Relaxed structures from a DFT study of the asymmetric 78° grain boundary (-7 -4 5)/(-8 -1 -5) in θ-CuAl2

They can include metastable forms and reference structures, such as a clean host or a free molecule. Learned potentials proposed many of the starting structures, and made any amorphous part.

A form of the boundary (224 Al and 112 Cu atoms), relaxed in r2SCAN:
336
Lattice="9.7878 0 -0.0044 -2.9421 15.0123 -0.0054 0.6594 6.0827 32.9311" pbc="T T T"
Al 0.709 5 -0.004
Al 6.122 9.997 0.007
Al 0.691 8.111 0.133
Cu 4.956 4.668 0.164
Al -0.583 10.645 0.419
Cu 4.992 14.063 0.436
Al 3.772 8.762 0.566
Al -0.575 13.7 0.586
Cu 8.004 8.407 0.743
Al 3.754 11.858 0.685
Al 2.537 14.387 1.039
Cu 1.275 2.747 1.055
Al 5.501 2.422 1.237
Al 6.859 12.495 1.154
Al 0.038 0.53 1.309
Cu 1.294 12.158 1.298
Al 8.586 3.076 1.643
Cu 4.35 6.482 1.618
Al 3.153 1.188 1.753
Al 8.561 6.113 1.757
Cu 7.374 0.86 1.928
Al 3.169 4.235 1.938
Al 1.877 6.775 2.154
Cu 7.391 10.235 2.192
Al 1.814 9.901 2.32
Al 6.229 4.892 2.398
Cu 0.692 4.563 2.491
Al 6.203 7.976 2.501
Al 4.949 10.555 2.719
Cu 0.72 13.95 2.789
Al -0.529 8.667 2.894
Al 4.974 13.618 2.944
Cu 3.731 8.313 3.063
Al -0.512 11.731 3.054
Cu 6.786 2.658 3.441
Al -1.736 14.274 3.376
Al 2.605 12.444 3.477
Al 1.266 2.325 3.586
Cu 6.839 12.056 3.677
Al 2.635 15.427 3.685
Cu 0.056 6.373 3.938
Al 4.354 2.995 4.049
Al 8.722 1.091 4.104
Al 4.322 6.018 4.09
Al 8.67 4.133 4.248
Cu 0.167 15.741 4.284
Cu 3.128 10.214 4.432
Al 7.339 6.628 4.508
Al 1.766 8.09 4.595
Al 1.97 4.821 4.692
Al 7.35 9.824 4.728
Cu 6.241 4.421 5.104
Al 5.014 8.563 5.219
Al 0.605 10.524 5.171
Cu 6.253 13.862 5.161
Cu -0.683 8.221 5.343
Al 4.964 11.69 5.312
Al 0.635 13.455 5.333
Cu 2.611 2.587 5.813
Al 3.818 14.191 5.814
Al 6.873 2.113 5.907
Al -1.701 12.215 5.906
Cu 2.53 12.021 6.009
Al -1.663 15.328 5.999
Al 0.125 2.864 6.258
Al -0.052 5.93 6.401
Al 1.548 15.819 6.378
Al 5.386 6.096 6.581
Al 2.857 6.845 6.592
Cu 5.726 15.674 6.721
Al 3.181 9.808 6.834
Al 7.298 7.938 6.957
Al 4.803 3.353 7.083
Al 0.793 8.519 7.178
Cu -1.153 10.059 7.153
Al 6.114 10.482 7.366
Al 2.232 4.373 7.512
Al 6.436 13.341 7.683
Cu 1.93 13.736 7.706
Al 7.303 4.589 7.786
Cu 4.784 8.261 7.824
Al 0.934 11.301 7.894
Al 2.426 1.645 8.088
Al 3.941 12.191 8.084
Al -0.557 13.817 8.065
Cu -0.074 4.341 8.259
Al 4.137 14.944 8.473
Al 8.395 2.262 8.558
Cu 1.207 6.614 8.621
Cu 6.296 6.595 8.785
Cu -2.518 15.428 8.816
Al 3.803 6.067 9.013
Al 2.599 8.72 9.114
Cu 6.865 9.058 9.184
Cu 6.122 2.685 9.349
Al 1.658 15.625 9.336
Al -1.488 11.1 9.408
Al 3.802 3.38 9.633
Al -0.51 8.327 9.577
Cu 2.506 11.151 9.828
Cu 5.345 13.225 9.916
Al 0.648 2.667 10.095
Cu 1.844 4.845 10.135
Al 5.026 10.593 10.059
Al 9.181 5.664 10.158
Cu -1.882 13.447 10.224
Cu 2.909 13.547 10.209
Al 0.616 12.803 10.401
Al 6.132 4.919 10.553
Al 5.032 7.875 10.632
Al -0.635 15.627 10.684
Cu 7.408 7.211 10.838
Cu 3.772 15.791 10.864
Al 1.83 7.144 11.198
Al 0.703 10.021 11.189
Al 6.286 15.198 11.231
Al 7.927 2.939 11.295
Cu 3.161 9.403 11.378
Cu 2.471 3.047 11.692
Al 7.392 9.54 11.68
Al 4.986 2.371 11.84
Al 3.777 5.188 11.887
Cu -1.08 11.688 11.862
Al 6.302 12.23 11.879
Cu 7.988 5.282 12.25
Al 3.082 11.775 12.254
Al 1.909 14.571 12.269
Cu 4.398 13.93 12.364
Al 0.673 4.653 12.473
Al -0.515 7.506 12.466
Cu 3.743 7.559 12.801
Al -1.172 13.98 12.829
Al -2.328 16.863 12.93
Al 6.206 6.927 13.041
Al 5.029 9.781 13.027
Cu 0.135 16.179 13.053
Cu -0.541 9.849 13.404
Al 4.357 16.259 13.396
Al 6.121 4.108 13.502
Al 1.935 9.198 13.598
Al 0.766 12.007 13.596
Cu 8.575 3.458 13.706
Cu 4.976 12.136 13.96
Al 3.039 3.548 14.087
Al 1.88 6.397 14.127
Al 6.267 14.305 14.137
Al 7.481 11.474 14.2
Cu 4.332 5.761 14.294
Cu 0.733 14.376 14.517
Al 8.546 5.833 14.672
Al 7.387 8.691 14.696
Al 3.19 13.751 14.678
Al 2.032 16.569 14.753
Cu 0.066 8.022 14.867
Cu 6.24 16.657 15.133
Al 4.297 8.114 15.249
Al 3.122 10.961 15.246
Al -1.065 16.02 15.311
Al 0.679 3.859 15.373
Cu 5.574 10.315 15.447
Cu 4.925 3.938 15.736
Al 0.03 10.394 15.814
Al -1.132 13.233 15.827
Al 7.391 3.289 15.942
Al 6.207 6.139 15.978
Cu 1.319 12.581 16.016
Cu 0.64 6.221 16.352
Al 5.543 12.684 16.379
Al 4.361 15.484 16.399
Al 3.129 5.596 16.535
Al 1.948 8.397 16.555
Cu 6.851 14.859 16.583
Cu 6.171 8.5 16.919
Al 1.284 14.941 16.956
Al 0.099 17.791 16.992
Al 8.622 7.847 17.107
Al 7.461 10.686 17.121
Cu 2.565 17.142 17.198
Cu 1.917 10.765 17.487
Al 8.555 5.06 17.623
Al 6.812 17.221 17.561
Al 4.368 10.119 17.689
Al 3.193 12.966 17.685
Cu 1.25 4.423 17.801
Cu 7.424 13.058 18.067
Al 5.458 4.511 18.181
Al 0.103 12.389 18.238
Al 4.3 7.33 18.256
Al -1.055 15.247 18.263
Cu 6.757 6.704 18.417
Cu 3.158 15.319 18.64
Al 0.009 9.606 18.734
Al 1.223 6.776 18.797
Al 5.61 14.683 18.807
Al 4.451 17.532 18.848
Cu 2.514 8.944 18.974
Cu -1.085 17.622 19.228
Al 6.724 9.073 19.338
Al 5.555 11.882 19.336
Al 1.369 16.972 19.432
Al 3.133 4.821 19.538
Cu 8.031 11.231 19.53
Cu 7.355 4.902 19.881
Al 2.461 11.299 19.907
Al 1.284 14.154 19.893
Al 9.818 4.217 20.004
Al 8.663 7.1 20.105
Cu 3.747 13.522 20.133
Al 8.005 13.574 20.468
Al 6.818 16.427 20.461
Cu 3.092 7.15 20.571
Al 5.581 6.509 20.665
Al 4.408 9.305 20.68
Cu -0.498 15.798 20.684
Al 3.713 15.892 21.047
Al 1.188 8.85 21.055
Cu 8.57 9.393 21.072
Al 2.504 18.709 21.094
Cu 5.02 18.033 21.242
Al 0.098 11.54 21.254
Cu 4.329 11.677 21.556
Al -0.437 18.141 21.64
Al 1.204 5.882 21.703
Al 6.787 11.059 21.746
Al 5.66 13.936 21.736
Cu 3.718 5.289 22.07
Cu 0.082 13.869 22.096
Al 8.125 5.453 22.25
Al 2.458 13.206 22.302
Al 1.358 16.161 22.381
Al 6.874 8.278 22.533
Cu 4.581 7.533 22.725
Cu 9.372 7.633 22.71
Al -1.691 15.416 22.776
Cu 5.647 16.235 22.799
Al 6.842 18.413 22.839
Al 2.464 10.487 22.875
Cu 2.145 7.856 23.019
Cu 4.985 9.929 23.106
Al 3.688 17.7 23.301
Al 8.001 12.754 23.357
Al 8.978 9.98 23.526
Al 5.833 5.455 23.598
Cu 1.369 18.395 23.585
Cu 0.625 12.022 23.75
Al 4.892 12.36 23.82
Al 3.687 15.013 23.921
Cu 10.008 5.653 24.118
Cu 1.194 14.486 24.15
Cu 6.283 14.466 24.313
Al -0.905 18.818 24.376
Al 3.353 6.136 24.461
Cu 7.565 16.74 24.675
Al 3.549 8.889 24.85
Al 5.064 19.435 24.846
Al 8.047 7.263 24.869
Al 6.557 9.779 25.04
Cu 2.706 12.819 25.11
Al 0.187 16.492 25.148
Cu 5.56 7.345 25.228
Al 1.054 7.739 25.251
Al 5.258 16.707 25.423
Al 1.376 10.598 25.568
Cu 8.644 11.022 25.781
Al 6.697 12.561 25.756
Al 2.687 17.727 25.851
Al 0.192 13.143 25.977
Al 4.309 11.272 26.1
Cu 1.764 5.406 26.213
Al 4.633 14.236 26.342
Al 2.105 14.984 26.353
Al 7.542 15.15 26.533
Al 5.942 5.262 26.556
Al 7.365 18.217 26.676
Al 9.153 5.752 26.935
Cu 4.96 9.06 26.925
Al 9.191 8.865 27.028
Al 0.617 18.968 27.028
Al 3.672 6.889 27.121
Cu 4.879 18.493 27.122
Al 6.855 7.625 27.601
Al 2.526 9.391 27.622
Cu 8.174 12.859 27.591
Al 2.476 12.517 27.715
Cu 1.237 7.218 27.773
Al 6.886 10.556 27.763
Cu 1.249 16.659 27.83
Al 0.141 11.256 28.206
Al 5.52 16.259 28.242
Al 5.724 12.99 28.339
Al 0.152 14.452 28.426
Cu 4.363 10.866 28.502
Cu 7.323 5.339 28.65
Al -1.18 16.947 28.686
Al 3.169 15.062 28.844
Al -1.232 19.99 28.83
Al 3.136 18.085 28.885
Cu 7.434 14.708 28.996
Al 4.855 5.653 29.249
Cu 0.652 9.024 29.257
Al 6.225 18.755 29.348
Al 4.885 8.636 29.457
Cu 0.705 18.423 29.493
Al 9.227 6.806 29.558
Al 8.002 9.349 29.88
Cu 3.759 12.767 29.871
Al 2.516 7.462 29.99
Al 8.02 12.413 30.04
Cu 6.771 7.13 30.145
Al 2.542 10.525 30.215
Al 1.287 13.104 30.433
Cu 6.798 16.517 30.443
Al 1.261 16.188 30.536
Al 5.676 11.179 30.614
Cu 0.099 10.845 30.743
Al 5.613 14.306 30.78
Al 4.321 16.845 30.996
Cu 0.116 20.22 31.006
Al -1.071 14.968 31.177
Al 4.337 19.892 31.182
Cu 3.14 14.598 31.316
Al -1.096 18.004 31.291
Cu 6.196 8.922 31.636
Al 7.452 20.55 31.625
Al 1.989 18.658 31.697
Al 0.631 8.585 31.78
Al 4.953 6.693 31.895
Cu 6.216 18.333 31.879
Al 3.736 9.222 32.249
Cu -0.514 12.673 32.191
Al 8.066 7.38 32.348
Al 3.718 12.318 32.368
Cu 2.498 7.017 32.498
Al 8.073 10.435 32.515
Al 6.799 12.969 32.802
Cu 2.535 16.413 32.77

A form of the boundary (224 Al and 112 Cu atoms), relaxed in r2SCAN:
336
Lattice="9.7878 0 -0.0019 -2.9421 15.0123 -0.0149 0.482 5.9508 32.9661" pbc="T T T"
Al 6.12 9.998 0.022
Cu 4.944 4.667 0.148
Al 0.692 8.11 0.13
Al -0.57 10.641 0.439
Cu 4.991 14.058 0.434
Al 3.776 8.76 0.572
Al -0.571 13.707 0.6
Cu 8.006 8.411 0.746
Al 3.764 11.852 0.705
Cu 1.264 2.745 1.047
Al 2.531 14.377 1.041
Al 5.489 2.409 1.205
Al 6.858 12.498 1.168
Al 0.036 0.524 1.312
Cu 1.297 12.158 1.318
Al 8.578 3.066 1.617
Cu 4.347 6.481 1.621
Al 8.568 6.122 1.74
Al 3.144 1.193 1.764
Cu 7.365 0.847 1.914
Al 3.158 4.24 1.919
Al 1.887 6.782 2.151
Cu 7.395 10.241 2.202
Al 6.23 4.893 2.347
Al 1.842 9.904 2.342
Cu 0.683 4.559 2.475
Al 6.203 7.982 2.496
Al 4.948 10.56 2.747
Cu 0.714 13.955 2.804
Al -0.505 8.683 2.88
Al 4.957 13.614 2.952
Cu 3.745 8.313 3.077
Al -0.513 11.742 3.078
Cu 6.773 2.64 3.392
Al -1.749 14.277 3.388
Al 2.596 12.439 3.504
Al 1.253 2.323 3.582
Cu 6.828 12.063 3.695
Al 2.624 15.419 3.694
Cu 0.067 6.385 3.9
Al 4.319 2.973 4.023
Al 8.697 1.093 4.107
Al 4.348 6.013 4.117
Al 8.667 4.128 4.222
Cu 0.152 15.749 4.285
Al 7.366 6.623 4.482
Cu 3.139 10.2 4.482
Al 1.805 8.05 4.628
Al 1.989 4.815 4.662
Al 7.351 9.835 4.719
Cu 6.182 4.432 4.922
Al 5.007 8.54 5.249
Al 0.63 10.52 5.164
Cu 6.222 13.875 5.179
Cu -0.639 8.251 5.323
Al 4.958 11.706 5.351
Al 0.642 13.491 5.358
Cu 2.599 2.596 5.83
Al 6.833 2.146 5.862
Al -1.71 12.226 5.921
Al 3.787 14.22 5.856
Cu 2.523 12.026 6.03
Al -1.698 15.324 5.997
Al 0.105 2.863 6.243
Al 0.144 6.037 6.342
Cu 5.497 6.193 6.447
Al 1.533 15.928 6.418
Al 3.014 6.786 6.584
Cu 5.682 15.702 6.738
Al 7.241 8.011 6.817
Al 7.589 4.705 6.921
Al 3.238 9.83 6.919
Al 4.876 3.618 7.094
Cu -1.144 10.05 7.135
Al 0.843 8.541 7.191
Al 6.103 10.475 7.401
Al 2.191 4.349 7.515
Al 6.383 13.339 7.694
Cu 1.899 13.786 7.681
Cu 4.811 8.147 7.883
Al 0.884 11.358 7.871
Al 2.329 1.614 8.094
Al 3.889 12.221 8.116
Al -0.609 13.834 8.087
Cu -0.126 4.437 8.207
Al 8.215 2.467 8.447
Al 4.1 15.028 8.534
Cu 1.206 6.599 8.63
Al 6.509 6.376 8.721
Cu 7.126 15.445 8.846
Al 3.804 5.967 9.012
Al 2.636 8.619 9.128
Cu 6.83 8.95 9.17
Al -1.54 11.042 9.399
Al 1.553 15.551 9.388
Cu 6.024 2.546 9.466
Al 3.741 3.3 9.624
Al -0.56 8.258 9.562
Cu 2.446 11.069 9.807
Cu 5.276 13.223 9.928
Al 4.964 10.523 10.044
Al 0.523 2.67 10.051
Cu 1.806 4.799 10.136
Al 9.188 5.605 10.232
Cu -1.964 13.4 10.213
Cu 2.834 13.48 10.207
Al 0.539 12.731 10.406
Al 6.008 4.771 10.717
Al 4.959 7.8 10.659
Al -0.774 15.594 10.689
Cu 7.334 7.101 10.849
Cu 3.671 15.684 10.97
Al 1.757 7.097 11.209
Al 0.627 9.963 11.197
Al 7.867 2.835 11.299
Al 6.198 15.13 11.284
Cu 3.083 9.341 11.392
Cu 2.373 2.984 11.688
Al 7.324 9.461 11.667
Al 4.888 2.296 11.879
Al 3.657 5.139 11.925
Cu -1.163 11.618 11.859
Al 6.221 12.162 11.875
Cu 7.926 5.201 12.287
Al 2.995 11.694 12.259
Al 1.815 14.471 12.291
Cu 4.315 13.831 12.405
Al 0.605 4.577 12.507
Al -0.587 7.433 12.493
Cu 3.656 7.5 12.835
Al -1.257 13.911 12.826
Al 4.963 9.698 13.033
Al -2.409 16.809 12.953
Al 6.12 6.839 13.058
Cu 0.045 16.109 13.054
Cu -0.631 9.773 13.41
Al 4.276 16.177 13.439
Al 6.042 4.034 13.544
Al 1.845 9.133 13.612
Al 0.677 11.931 13.601
Cu 8.492 3.381 13.734
Cu 4.896 12.043 13.97
Al 2.952 3.477 14.098
Al 1.796 6.333 14.151
Al 7.397 11.397 14.203
Al 6.194 14.219 14.156
Cu 4.246 5.693 14.325
Cu 0.645 14.302 14.525
Al 8.463 5.762 14.698
Al 7.303 8.607 14.711
Al 3.106 13.664 14.701
Al 1.935 16.497 14.773
Cu -0.019 7.957 14.892
Cu 6.158 16.577 15.155
Al 4.208 8.042 15.281
Al 3.038 10.883 15.268
Al -1.149 15.943 15.321
Al 0.597 3.783 15.396
Cu 5.494 10.231 15.459
Cu 4.837 3.864 15.761
Al -0.058 10.323 15.827
Al -1.219 13.154 15.837
Al 7.311 3.216 15.971
Al 6.128 6.063 16.003
Cu 1.231 12.505 16.029
Cu 0.553 6.152 16.373
Al 5.464 12.597 16.391
Al 4.28 15.406 16.414
Al 3.041 5.523 16.559
Al 1.857 8.332 16.582
Cu 6.768 14.777 16.6
Cu 6.09 8.424 16.944
Al 1.194 14.866 16.969
Al 0.01 17.713 17.002
Al 8.54 7.776 17.135
Al 7.379 10.606 17.145
Cu 2.484 17.065 17.212
Cu 1.828 10.698 17.513
Al 6.724 17.146 17.577
Al 8.47 4.987 17.652
Al 4.284 10.046 17.704
Al 3.113 12.888 17.692
Cu 1.164 4.352 17.817
Cu 7.341 12.973 18.081
Al 5.387 4.432 18.2
Al 4.216 7.266 18.271
Al 0.018 12.322 18.262
Al -1.141 15.167 18.274
Cu 6.677 6.628 18.447
Cu 3.075 15.237 18.647
Al 1.128 6.711 18.817
Al -0.076 9.532 18.77
Al 5.525 14.596 18.821
Al 4.369 17.452 18.874
Cu 2.426 8.886 19.003
Cu -1.171 17.548 19.239
Al 6.644 8.998 19.371
Al 5.476 11.796 19.36
Al 1.279 16.896 19.428
Al 3.045 4.752 19.533
Cu 7.952 11.156 19.563
Cu 7.276 4.82 19.919
Al 2.358 11.232 19.94
Al 1.201 14.091 19.914
Al 9.731 4.12 20.019
Al 8.579 7.019 20.147
Cu 3.665 13.429 20.137
Al 7.909 13.496 20.479
Al 6.717 16.352 20.466
Cu 3.007 7.098 20.568
Al 5.506 6.458 20.682
Al 4.327 9.235 20.713
Cu -0.605 15.728 20.686
Al 3.664 15.79 21.047
Al 1.1 8.767 21.098
Cu 8.484 9.311 21.114
Al 2.434 18.633 21.093
Al -0.003 11.468 21.306
Cu 4.949 17.945 21.285
Cu 4.238 11.588 21.58
Al 1.123 5.799 21.689
Al -0.546 18.094 21.673
Al 6.695 10.967 21.776
Al 5.565 13.832 21.763
Cu 3.651 5.245 22.002
Cu -0.012 13.828 22.123
Al 8.095 5.335 22.284
Al 2.363 13.129 22.313
Al 1.313 16.159 22.256
Al 6.782 8.198 22.566
Al -1.866 15.324 22.741
Cu 4.488 7.449 22.766
Cu 9.285 7.529 22.76
Cu 5.515 16.131 22.836
Al 2.358 10.406 22.928
Al 6.798 18.259 22.921
Cu 2.045 7.706 23.045
Cu 4.875 9.861 23.165
Al 3.581 17.629 23.349
Al 7.881 12.671 23.41
Cu 1.297 18.383 23.506
Al 5.768 5.378 23.584
Al 8.861 9.887 23.574
Cu 0.492 11.979 23.802
Al 4.686 12.31 23.844
Al 3.517 14.962 23.96
Cu 0.195 5.485 24.126
Cu 6.115 14.33 24.343
Al 0.813 14.554 24.252
Al 3.221 5.901 24.438
Al -0.894 18.462 24.525
Cu 7.447 16.493 24.766
Al 7.931 7.096 24.885
Al 3.432 8.708 24.856
Al 4.992 19.316 24.878
Al 6.437 9.572 25.102
Cu 2.511 12.782 25.089
Cu 5.422 7.144 25.292
Al 0.939 7.591 25.278
Al 5.131 16.58 25.458
Al 1.218 10.454 25.571
Cu 8.466 10.879 25.837
Al 6.478 12.388 25.781
Al 2.446 17.311 25.879
Al 4.084 11.099 26.054
Al -0.268 16.224 26.051
Cu 1.639 5.228 26.234
Al 0.081 12.918 26.156
Al 4.307 14.143 26.389
Cu 1.824 14.736 26.525
Al 5.789 5.002 26.555
Al 7.178 14.892 26.631
Al 7.216 18.066 26.729
Cu 4.798 8.904 26.943
Al 9.019 5.605 26.975
Al 3.535 6.709 27.116
Al 9.031 8.703 27.051
Cu 4.722 18.334 27.142
Al 0.489 18.784 27.11
Al 6.679 7.438 27.615
Al 2.363 9.224 27.622
Cu 7.96 12.678 27.649
Al 2.315 12.389 27.723
Cu 1.099 7.054 27.794
Al 6.691 10.409 27.809
Cu 1.139 16.497 28.051
Al -0.03 11.094 28.253
Al 5.517 12.879 28.345
Al 5.333 16.114 28.31
Cu 4.182 10.729 28.491
Al -0.045 14.306 28.49
Cu 7.17 5.18 28.687
Al -1.345 16.802 28.751
Al 2.973 14.916 28.855
Al 3.002 17.956 28.949
Al -1.375 19.836 28.866
Cu 7.255 14.544 29.073
Al 4.698 5.51 29.278
Cu 0.493 8.866 29.277
Al 6.068 18.607 29.39
Al 4.725 8.49 29.468
Al 9.071 6.652 29.584
Cu 0.548 18.289 29.58
Al 7.834 9.187 29.894
Cu 3.576 12.616 29.895
Al 2.364 7.315 30.02
Al 7.826 12.246 30.092
Cu 6.608 6.974 30.169
Al 2.373 10.369 30.225
Al 1.118 12.947 30.476
Cu 6.638 16.37 30.498
Al 5.479 11.025 30.631
Al 1.091 16.036 30.625
Cu -0.073 10.688 30.77
Al 5.435 14.147 30.821
Al 4.164 16.689 31.053
Cu -0.044 20.083 31.058
Al -1.247 14.808 31.232
Al 4.178 19.736 31.208
Cu 2.975 14.449 31.351
Al -1.257 17.863 31.355
Cu 6.024 8.771 31.654
Al 7.285 20.406 31.661
Al 0.464 8.431 31.804
Al 1.833 18.52 31.767
Al 4.791 6.552 31.931
Cu 6.058 18.184 31.925
Cu -0.685 12.518 32.226
Al 3.557 9.077 32.267
Al 7.893 7.222 32.373
Al 3.546 12.169 32.4
Cu 2.331 6.871 32.539
Al 7.891 10.288 32.533
Al 6.629 12.82 32.842
Cu 2.377 16.262 32.824
Al 1.202 10.932 32.95
